tetragonal ordered Na0.5Li0.5Cl (space group P4/mmm) was studied in PET-MAD-S 1.6 (machine-learned potential), where its elastic stiffness coefficient c44 equals 16.66 GPa, its Poisson's ratio (Voigt–Reuss–Hill average) equals 0.247, its polycrystalline longitudinal sound velocity equals 5.151 km/s, its S-wave velocity of the polycrystalline material equals 2.985 km/s and its elastic Debye temperature θD equals 365.7 K.
monoclinic Co4MnP4W3 (space group Pm) (+1.6% biaxial strain in the (010) plane) was studied in RPBE, where its DOS near EF (about ±0.4 eV) equals 0.706 states/eV per atom, its spin polarization around the Fermi energy equals -3.09 % and its maximum local spin moment equals 2.934 Bohr magnetons.
Within revTPSS, rhombohedral C5Si3Zr2 (space group R3m) (remark: doubtful) is found to have an electron effective mass m* of 0.68 m₀.
ScBiO3 (space group R3c) was studied in MACE-MPA-0+D3(BJ) (machine-learned potential), where its lowest optical phonon frequency at Γ (imaginary shown as negative) equals 77.79 cm⁻¹.
Within PBE, trigonal C3Si2Sn (space group P3m1) (-3% biaxial strain in the (0001) plane) (remark: doubtful: the gap is so narrow that the bands may be crossed or inverted) is found to have a theoretical band gap of 0.0 eV.
trigonal In4S2SeTe (space group P3m1) was studied in PBE+D3(BJ), where its mean atomic volume equals 29 Å3/atom.
Within PBE, orthorhombic CoFe2 (space group Fmmm) (-2% biaxial strain in the (001) plane) is found to have a mean atomic volume of 11 Å3/atom.
Within revPBE, cubic Ag4OS (space group P-43m) is found to have an electron effective mass m* of 0.40 m₀.
Within PBEsol, rhombohedral InPt8SbSc2 (space group R3m) (at 3 GPa) is found to have a mean atomic volume of 17 Å3/atom.
FeCd13 (space group C2/m) (-1.5% uniaxial strain along [010]) was studied in PET-OMat-S (machine-learned potential), where its E_strain equals 0.233 meV per atom and its uniaxial stress σ (positive in tension) equals -0.228 GPa.
tetragonal AlIn5P6 (space group P-4m2) was studied in PBEsol, where its lattice parameter a equals 4.109 Å, its c-axis lattice parameter equals 17.40 Å, its ρ_calc equals 4.447 g/cm3, its ⟨dNN⟩ equals 2.503 Å, its shortest bond length from In to its first coordination sphere equals 2.536 Å and its largest In–ligand distance in the first coordination shell equals 2.545 Å.
Mg3Cd3S5Se (space group P3m1) was studied in PBE+D3(BJ), where its electron effective mass m* equals 0.21 m₀.
tetragonal Co3Ni2Si10 (space group I4/mmm) was studied in PBE, where its lattice parameter a equals 3.799 Å, its c-axis lattice parameter equals 26.91 Å, its ρ_calc equals 4.917 g/cm3, its ⟨dNN⟩ equals 2.315 Å, its shortest bond length from Co to its first coordination sphere equals 2.300 Å and its largest Co–ligand distance in the first coordination shell equals 2.336 Å.
TaZrSe3Te (space group P3m1) (on the lattice of TaMoSe3Te) was studied in rev-vdW-DF2, where its ⟨dNN⟩ equals 2.650 Å and its mean distance d_avg of the 6 nearest atoms from the Zr site equals 2.653 Å.
Within PBEsol, hexagonal Co2Si (space group P6_3/mmc) is found to have a DOS near EF (about ±0.2 eV) of 0.968 states/eV per atom.
Within SevenNet-l3i5 (machine-learned potential), trigonal C2SiTi (space group P3m1) (P3m1 order with 38% unlike pairs) is found to have a mean atomic volume of 12 Å3/atom.
orthorhombic CoNiSi2 (space group Pmc2_1) (+1.5% biaxial strain in the (010) plane) was studied in PET-OMAD-S (machine-learned potential), where its mean atomic volume equals 12 Å3/atom.
tetragonal CNNbZr (space group P4/mmm) was studied in PET-MAD-S 1.6 (machine-learned potential), where its formation enthalpy equals -1.2 eV per atom.
Within PBE, ZnSnO2 (space group I4mm) is found to have a formation enthalpy of -1.3 eV per atom.
SrNbSbS6 (space group P312) (+1.5% uniaxial strain along [0001]) was studied in PBEsol, where its E_strain equals 0.375 meV per atom and its uniaxial stress σ (positive in tension) equals 0.395 GPa.
Within r²SCAN, rhombohedral N2NaNb (space group R-3m) (+3% biaxial strain in the (0001) plane, other dimensions held) is found to have an E_strain of 31.57 meV per atom and an avg. in-plane stress (+ = tension) of 13.54 GPa.
Within LDA, CoZnS2 (space group Cm) is found to have a magnetic moment of 0.0 μB/atom.
monoclinic O4Ru (space group C2/c) (-1.6% uniaxial strain along [001]) was studied in r²SCAN+D3(BJ), where its theoretical Eg^dir equals 2.627 eV.
monoclinic MoSe4Sn (space group P2/m) was studied in SCAN (remark: doubtful: it includes the strain energy of another functional's geometry), where its formation enthalpy equals -0.3 eV per atom.
tetragonal O9Pb3Sn2Zr (space group P4/mmm) was studied in r²SCAN, where its hole effective mass mh* harmonically averaged over directions equals 1.660 m₀.
Within MACE-MPA-0+D3(BJ) (machine-learned potential), a two-dimensional crystal of Bi2Se2Te (-2% biaxial strain in its plane) is found to have a lowest optical phonon frequency at Γ (imaginary shown as negative) of 40.81 cm⁻¹.
Within PBE, cubic FLaO (space group F-43m) is found to have a theoretical band gap of 5.2 eV.
Within MACE-MPA-0 (machine-learned potential), trigonal Cu3GaIn2O6 (space group P-3m1) (remark: without LO-TO splitting) is found to have a highest optical phonon frequency at Γ of 649 cm⁻¹.
Within PBEsol, fcc Ni (+2.4% biaxial strain in the (111) plane, other dimensions held) is found to have a DOS near EF (about ±0.2 eV) of 1.829 states/eV per atom, an average Fermi velocity of 2.665 10⁵ m/s, a spin polarization around the Fermi energy of -79.88 % and a maximum local spin moment of 0.642 Bohr magnetons. Measurements on unstrained Ni (fcc, Fm-3m) find an ordered moment of 0.6 μB (for Ni, 0 K, neutron diffraction).
cubic AlMoRu2 (space group Fm-3m) was studied in LDA, where its formation enthalpy equals -0.3 eV per atom.
Ni6GaAl (space group P4/mmm) was studied in PBEsol, where its mean atomic volume equals 11 Å3/atom.
A sheet of PbSnBr4 was studied in PET-OMat-S (machine-learned potential), where its average in-plane Young's modulus Y2D equals 14.48 N/m.